Simulation summary

- HfSnSSe3 (P3m1), neutral Se-on-Sn antisite, 24-atom cell, from the pure elements: SCAN (remark: doubtful: it includes the strain energy of another functional's geometry) defect formation energy 1.9 eV
- HfZr3N4 (Pm-3m), neutral Zr vacancy, 32-atom cell, from the pure elements: MACE-MPA-0 (machine-learned potential) defect formation energy 2.7 eV